Computed values

Task: estimate the r2SCAN+U result for O24P6Sb3Ti (R3).
Answer: first-order pressure coefficient of the electronic gap 2.8 meV/GPa, calculated ∂Eg/∂(ln V) -0.15 eV and B 55.0 GPa

Q: What does r2SCAN give for LaNi3P2 (C2/m)?
A: The average Bader volume of La is 20.5 Å³, the average Bader volume of Ni is 11.5 Å³ and the average Bader volume of P is 16.9 Å³.